Calculated properties

r2SCAN+rVV10 gives the reaction O-V(NMe2)3* + H2O → O-V(NMe2)2(OH)* + HNMe2 (co-reactant's ligand exchange; following O-H* + V(NMe2)4 → O-V(NMe2)3* + HNMe2; the grafted V is bonded to one O of the surface) on α-cristobalite SiO2(101) surface with a single-silanol density of 4.9 nm⁻² (surface supercell of 1.63 nm²) (remark: the reference surface isn't in its lowest form; the reference surface relaxed to a lower form) a length of the new V-O bond in the product of 1.88 Å and a length of the new H-O bond in the product of 0.98 Å.